- calcium zinc bismuth hydride CaZnBiH (P3m1): r2SCAN meta-GGA (remark: doubtful) static dielectric constant κ 25.6
- barium gold oxide BaAu₂O₄ (I4₁/a), uniaxially strained by +2.4% along [001]: DFT (PBEsol) static dielectric constant κ 11.0
- BeCdGeOS₃ (P1), biaxial ε_∥ = +1%, (010) plane: r2SCAN meta-GGA static dielectric constant κ 9.4
- IKO₆Pt (P312): r²SCAN+D3(BJ)-ATM static dielectric constant κ 6.8
- C₄HfSiZr₂ (P3m1), ε_biax = +1.5% in the (11-20) plane, all other strains zero: DFT (PBEsol) (remark: doubtful) static dielectric constant κ 22.1
- AsCdNaO₄ (I-4), in the unit cell of NaZnAsO₄: r²SCAN+D4 static dielectric constant κ 7.7
- AsBrCa₃Cl₂ (P4/mmm), in the unit cell of Ca₃SbBrCl₂: r²SCAN+D4 static dielectric constant κ 14.1
- zircon-type lutetium phosphate (I4₁/amd), at 6 GPa: r2SCAN meta-GGA static dielectric constant κ 8.2
- germanium disulfide (Pna2₁): r2SCAN meta-GGA static dielectric constant κ 8.3
- LiNbO3-type zinc metagermanate (R3c): r2SCAN meta-GGA static dielectric constant κ 17.9
- CdS₃Se₂Zn₄ (R3m): r2SCAN meta-GGA static dielectric constant κ 9.1
- cesium lithium bismuth bromide CsLi₂BiBr₆ (R-3): r²SCAN+D3(BJ) static dielectric constant κ 8.9
- YTlSSe (P-6m2): DFT (PBEsol) static dielectric constant κ 22.3
- Cd₂KLi₂O₄Rb (Cm): r2SCAN meta-GGA static dielectric constant κ 10.1
- CsIO₆Pb (P312), at 10 GPa: DFT (PBEsol) static dielectric constant κ 9.3
- cesium potassium silver antimonide CsK₂Ag₃Sb₂ (R-3m): DFT (PBEsol) (remark: doubtful) static dielectric constant κ 13.2
- strontium cadmium oxide Sr₅CdO₆ (C2/m): r²SCAN+D3(BJ)-ATM static dielectric constant κ 20.1
- BiCa₂Rb₂Sb (P4mm), uniaxially strained by -1.5% along [100]: r²SCAN+D4 static dielectric constant κ 10.4
- TlNbO3 (R3m): r²SCAN+D3(BJ) static dielectric constant κ 31.0
- aluminum gallium oxide Al₅Ga₃O₁₂ (P1): r²SCAN+D4 static dielectric constant κ 13.3
- Cd₂N₄SiSn (I-4), in the unit cell of Zn₂SnSiN₄: DFT (PBEsol) static dielectric constant κ 10.1
- rubidium beryllium chloride RbBeCl₃ (Cmc2₁), uniaxially strained by +0.8% along [001]: r2SCAN meta-GGA static dielectric constant κ 5.3
- strontium aluminum telluride SrAl₂Te₄ (I422), biaxial ε_∥ = -1.5%, (001) plane: DFT (PBEsol) static dielectric constant κ 12.4
- β-gallium(III) oxide (C2/m), biaxial ε_∥ = +2%, (001) plane: r2SCAN meta-GGA static dielectric constant κ 11.4 [measured: unstrained Ga2O3 (C2/m): static permittivity = 10 (approximate)]
- Ag₃S₂Se₂V (Cmm2): r²SCAN+D3(BJ) (remark: doubtful) static dielectric constant κ 6.4
- CdK₂STe₃Th (Pm): r2SCAN meta-GGA static dielectric constant κ 10.8
- α-RbN3 (I4/mcm): r²SCAN+D3(BJ) static dielectric constant κ 5.0
- F₄Rb₂S₂Te (C2/m): r2SCAN meta-GGA static dielectric constant κ 6.1
- beryllium zinc telluride BeZnTe₂ (P-4m2), uniaxially strained by -0.8% along [110]: DFT (PBEsol) static dielectric constant κ 10.0
- GaAl4PAs4 (Imm2), at 1.5 GPa: r2SCAN meta-GGA static dielectric constant κ 10.4
- LiAg3TiSeS3 (R3m): r2SCAN meta-GGA (remark: doubtful: two programs disagree under PBEsol) static dielectric constant κ 19.3
- Bi2TaNbO8 (P2): DFT (PBEsol) static dielectric constant κ 46.3